Computed values

We ran B2GP-PLYP-D3(BJ)//ωB97X-D3(BJ) on the gas-phase dissociation BrCN → CN + Br (parent molecule: cyanogen bromide) (remark: not checked against measurements) and found that its bond dissociation energy at 0 K is 3.89 eV. We ran r²SCAN-D4//PBE0-D3(BJ) on the gas-phase reaction HfCl3(Me-amd) → HfCl2(Me-amd) + Cl (Me-amd: N,N'-dimethylacetamidinato) (remark: not checked against measurements) and found that its bond dissociation enthalpy at 298 K is 499.0 kJ/mol. We ran optB88-vdW//r²SCAN+rVV10 on the reaction AlMe2(OiPr) → AlMe(OiPr)* + Me* (AlMe2(OiPr) = isopropoxodimethylaluminium) at a full inhibitor layer of acetic acid (bound by AcOH → C2H3O2* + ½ H2; 6.7 per nm²) on bare Cu(111) surface (1.48 nm² cell) (remark: not checked against measurements; a higher saddle may lie on the way; an unconfirmed saddle; the inhibitors move aside, over an unknown barrier) and found that its transition-state energy (relative to the separated reactants) is 0.51 eV, its activation barrier (from the adsorbed state) is 1.17 eV and its shift of the transition-state energy by the inhibitor (inhibited less uninhibited surface, each at its best site) is 1.30 eV. We ran transition-state theory on r²SCAN+rVV10 on the reaction Hf(NMe2)4 → HfC8H24N4(H)* (in which the surface's O-H bond parts, with what it took from the surface in brackets; Hf(NMe2)4 = tetrakis(dimethylamido)hafnium) at a full inhibitor layer of hexanethiol (bound by HexSH + OH* → C6H13S* + H2O; 4.2 per nm²) on amorphous HfO2 film surface with an areal OH density of 6.7/nm² (1.19 nm² cell, gas at 10 Pa) (remark: not checked against measurements; one patch of a glass that a learned potential made; with estimated vibrations) and found that its Arrhenius activation energy of the reaction from the adsorbed state (250 °C) is 1.70 eV, its log10 of the prefactor of the reaction from the adsorbed state in s⁻¹ (250 °C) is 7.2, its log10 of the rate constant of the reaction from the adsorbed state in s⁻¹ (250 °C) is -9.2 and its log10 of the forward rate per site in s⁻¹, ignoring the reverse reaction (250 °C) is -18.2. We ran r2SCAN meta-GGA on N_O in a-InGaZnO4 (cooling rate 270 K/ps) (charge -1, as a nitride ion, with N bonded to Ga at 1.82 Å, In at 2.06 Å, In at 2.11 Å) (remark: a learned potential made the glass) and found that its highest harmonic wavenumber of the defect's atoms, with the host held is 797 cm-1 and its Bader charge of that N is -1.56 e. When Hf5NiSn3 in P63/mcm (r2SCAN structure) is calculated with r²SCAN+SOC + Boltzmann transport with a constant relaxation time (remark: the same calculation in r2SCAN missed its lab check on Hall coefficients for a constant mean free path; a component's sign depends on the scattering that is assumed; so anisotropic that a polycrystal's value can lie far from the mean), the ordinary weak-field Hall coefficient at 295 K (negative if electron-like) (field along a) is -2.36 ×10⁻¹⁰ m³/C, the ordinary weak-field Hall coefficient at 295 K (negative if electron-like) (field along c) is -11.1 ×10⁻¹⁰ m³/C and the ordinary weak-field Hall coefficient at 295 K (negative if electron-like) (averaged over directions) is -5.28 ×10⁻¹⁰ m³/C. We ran r²SCAN+rVV10 on a polar orthorhombic Hf0.5Zr0.5O2(001) thin film (space group Pca2_1) with silicon-terminated CoSi2(001) top and bottom electrodes shorted together (6 cation planes thick, ordered alloy, fluorite-type CoSi2 strained to fit the film, abrupt single-domain model, polarization counted from cubic fluorite, at the interface that the polarization points away from) (remark: not checked against measurements; the electrode is strained by up to 5.1%) and found that its areal density of contacts from the film's O to the electrode's Si is 7.6 per nm², its shortest length of contacts from the film's O to the electrode's Si is 1.68 Å, its mean length of contacts from the film's O to the electrode's Si is 1.68 Å, its areal density of contacts from the film's Zr to the electrode's Si is 11.4 per nm², its shortest length of contacts from the film's Zr to the electrode's Si is 3.15 Å and its mean length of contacts from the film's Zr to the electrode's Si is 3.31 Å. We ran scalar-relativistic Hartree-Fock on a free pair of neutral sodium and strontium atoms (lowest electronic state found, relative to the separate atoms) (remark: not checked against measurements) and found that its interaction energy (1.8 Å apart) is 7.168 eV, its interaction energy (2 Å apart) is 4.531 eV, its interaction energy (2.2 Å apart) is 3.078 eV, its interaction energy (2.4 Å apart) is 2.186 eV, its interaction energy (2.6 Å apart) is 1.550 eV and its interaction energy (2.8 Å apart) is 1.004 eV. When NaCl-type AlN with Dy substituting 4.17% of the cations (stress-free, one quasi-random Al46Dy2N48 cell) is calculated with DFT-LDA (remark: not checked against measurements), the lattice constant a is 4.062 Å. When Y-doped polar orthorhombic Hf0.5Zr0.5O2 (Pca2₁) with Y on 6.25% of cation sites and charge-compensating vacancies on 1.56% of O sites ((001) film at 0% biaxial strain, one quasi-random Hf15Zr15Y2O63 cell) is calculated with DFT-LDA (remark: not checked against measurements), the computed band gap (counting any defect levels) is 3.35 eV. We ran RPBE//rev-vdW-DF2 on cyclo[C(C(C)(CH3))CHCC(CH2)CHCH]* → cyclo[C(C(C)(CH3))CCC(CH2)CHCH]* + H* on Ru(0001) (remark: not checked against measurements) and found that its reaction energy (each species adsorbed separately) is -0.05 eV. We ran HSE06 on r²SCAN geometries on an O atom (bonded to 3 Ga; 2.24 Å from the defect) at an O vacancy (charge +2; the missing O was bonded to 4 Ga; nearest metals Ga at 2.1 Å, Ga at 2.2 Å, Ga at 2.3 Å, Ga at 2.4 Å and Ga at 3.3 Å) in amorphous Ga2O3 (remark: such values missed their lab check; a learned potential made the glass; the sign means little, as η is near 1) and found that its quadrupole coupling C_Q of ¹⁷O is 5.36 MHz. When the As_Si–Mg_Si center in low quartz (silica) (charge 0, spin 1/2, about C1 symmetry, nucleus: O with 2 Si at 1.61 to 1.62 Å, 2.62 Å from the atom with the most spin) is calculated with HSE06 hybrid DFT (remark: HSE06, which gave the structure, may spread the hole too far), the net p spin on the atom (in its PAW sphere) is 0.013 electrons. We ran rev-vdW-DF2 on chlorine transfer from adsorbed SiClN(C(CH3)(NCH3))(CH3) to the Ni/Si-terminated NiSi(111) surface leaving adsorbed SiN(C(CH3)(NCH3))(CH3) (remark: this method missed its lab check; the surface itself rearranges) and found that its activation barrier from the adsorbed reactant is 0.12 eV. When the reaction Ru(EtCp)2 → C14H17Ru* + H* (by C-H scission; Ru(EtCp)2 = bis(ethylcyclopentadienyl)ruthenium) at a full inhibitor layer of (dimethylamino)trimethylsilane (bound by SiMe3(NMe2) + H* → SiC3H9* + C2H7N; 2.5 per nm²) on OH-terminated disordered RuO2 layer on Ru(0001) at 3.8 OH/nm², modelling native ruthenium oxide (1.57 nm² cell) is calculated with r²SCAN+rVV10 (remark: not checked against measurements; from a constrained structure, not a true saddle; one patch of a glass that a learned potential made), the transition-state energy (relative to the separated reactants) is 1.78 eV, the activation barrier (from the adsorbed state) is 2.49 eV and the shift of the transition-state energy by the inhibitor (inhibited less uninhibited surface, each at its best site) is 1.84 eV. When a surface Ti atom (bonded to 5 N, and to N of the adsorbate; 0.1 Å below the adsorbate-free surface's top heavy atom) beside intact adsorbed NH3 on bare TiN(100) surface (coverage 0.86 per nm²) is calculated with r²SCAN on r²SCAN+rVV10 geometries, the Bader charge of Ti (ground state) is 1.87 e and the Bader charge of Ti (with the core hole, counting its charge) is 1.49 e. When a periodically ordered alloy containing 1 Sn_Si per 32 Si lattice sites in Si (silicon) in Fd-3m (neutral Si31Sn cell of symmetry I-43m, in tension along [111], other stresses relaxed) is calculated with RPBE (remark: not checked against measurements; earlier instabilities weren't tested), the ideal tensile strength (first peak of the true stress) is 17.5 GPa, the engineering tensile strain at the peak stress is 17.5 % and the change in the ideal tensile strength from the pure host's is -4.8 %. When gaseous SiOClBr (name: bromochlorooxosilicon) is calculated with ωB97M-V//ωB97X-D3(BJ), the vertical ionization energy is 11.02 eV and the adiabatic ionization energy is 10.46 eV. We ran transition-state theory on rev-vdW-DF2//r²SCAN+rVV10 on the reaction HCOOH → O2CH* + H* (by O-H scission) on amorphous Al2O3 film surface with an areal OH density of 7.2/nm² (1.11 nm² cell, gas at 10 Pa) (remark: this method missed its lab check on sticking probabilities; includes a surface proton's move; one patch of a glass that a learned potential made; the product can fall back, so it assumes a further step that takes 1 s; the slab has a lower form; with estimated vibrations) and found that its log10 of the net rate per site in s⁻¹, ignoring competing reactions (150 °C) is 1.1, its log10 of the net rate per site in s⁻¹, ignoring competing reactions (250 °C) is -1.5, its log10 of the net rate per site in s⁻¹, ignoring competing reactions (350 °C) is -3.4 and its log10 of the net rate per site in s⁻¹, ignoring competing reactions (450 °C) is -4.8. We ran HSE06 hybrid DFT on Cu_C in 4H-silicon carbide in P63mc (on the 2a site with 4 Si neighbours at a mean 1.89 Å) and found that its distance from the Cu atom to its nearest neighbour, Si (charge 0) is 2.13 Å, its displacement of the Cu atom from the lattice site (charge 0) is 0.02 Å, its distance from the Cu atom to its nearest neighbour, Si (charge -1) is 2.07 Å, its displacement of the Cu atom from the lattice site (charge -1) is 0.29 Å, its distance from the Cu atom to its nearest neighbour, Si (charge -2) is 2.06 Å and its displacement of the Cu atom from the lattice site (charge -2) is 0.06 Å. When Va_V in Al3V (vanadium trialuminide) in I4/mmm (D022 structure) is calculated with r2SCAN meta-GGA, the relaxation volume (108-site supercell) is 0.3 Å³. We ran transition-state theory on PBE0-D3(BJ) on the gas-phase reaction Pb(NEt2)2 → Pb(NHEt)(NEt2) + C2H4 (remark: not checked against measurements) and found that its log10 of the high-pressure rate constant in s⁻¹ (200 °C) is -12.5, its log10 of the high-pressure rate constant in s⁻¹ (300 °C) is -8.0 and its log10 of the high-pressure rate constant in s⁻¹ (400 °C) is -4.8. We ran HSE06 on r²SCAN+rVV10 geometries on wurtzite GaN doped with 33.3% La on the cation sites ((0001) film at +1% biaxial strain, one quasi-random Ga32La16N48 cell, uniform polarization reversal through the layered hexagonal structure) and found that its computed band gap (at the transition state) is 1.84 eV. We ran PBEsol + Landauer transport on the Σ33 (714)[11-2] symmetric tilt grain boundary in bcc Ta (remark: the same calculation in r2SCAN missed its lab check) and found that its specific resistance is 0.999 fΩ m², its mean electron reflection probability is 64.0 % and its Landauer conductance per area is 0.6406 ×10¹⁵ S/m². We ran rev-vdW-DF2 on Hf(NH2)Cl* dissociation into HfCl* and NH2* on the Hf/N-terminated HfN(100) surface (remark: this method missed its lab check; the program warned about an electronic state) and found that its activation barrier from the adsorbed reactant is 1.55 eV. We ran rev-vdW-DF2 on aniline adsorbed on Mo(110), with half a layer of O in threefold hollows (2×1) (coverage 0.89 per nm², intact) (remark: not checked against measurements) and found that its adsorption energy (negative if bound) is -1.22 eV. We ran r²SCAN-D4//ωB97X-D3(BJ) on the polar dissociation of an isolated InF(NH2)2 molecule to InF(NH2)⁺ and NH2⁻ by electron impact (remark: not checked against measurements) and found that its thermochemical threshold energy at 0 K is 10.01 eV. When an In atom (bonded to 4 O at 2.03 to 2.49 Å and 1 N at 2.09 Å; bonded to the added N; at the interface) at an O vacancy with added N (charge -1; 0.9 Å into the amorphous InGaZnO4 from the interface) in a stack of a-SiO2/a-InGaZnO4 stack is calculated with r²SCAN ΔSCF on HSE06 geometries (remark: atoms' shifts narrowly missed their lab check; one small model of the interface), the core-level In 3d binding-energy shift (relative to the mean line inside the amorphous InGaZnO4 without the defect) is -0.83 eV. When SiCl2F* -> SiClF* + Cl* on IrSi(011) with Si termination, in the b < a < c setting is calculated with r²SCAN+rVV10//rev-vdW-DF2 (remark: the same calculation in rev-vdW-DF2 missed its lab check), the activation barrier from the adsorbed reactant is 0.01 eV. When Cu replacing Al at the Σ9 (221) symmetric tilt boundary about [1-10] in CsCl-type RuAl (one solute atom per 0.80 nm²) is calculated with DFT (PBEsol) (remark: not checked against measurements), the Rice-Wang change in the work of separation per solute atom (negative if embrittling) (solute at its most stable site on either fracture surface) is -0.16 eV. We ran r²SCAN-D4//ωB97X-D3(BJ) on gaseous ZrCp(NH2)3 (name: triamido(cyclopentadienyl)zirconium) (remark: not checked against measurements; more diffuse functions might bind the anion more; the ion is at best metastable) and found that its adiabatic electron affinity is -0.31 eV and its anion vertical detachment energy is 0.14 eV. We ran B2GP-PLYP-D3(BJ)//ωB97X-D3(BJ) on dissociative electron ionisation of an isolated PdCl2 molecule into PdCl⁺, atomic chlorine and 2 outgoing electrons (remark: not checked against measurements) and found that its thermochemical threshold energy at 0 K is 11.96 eV.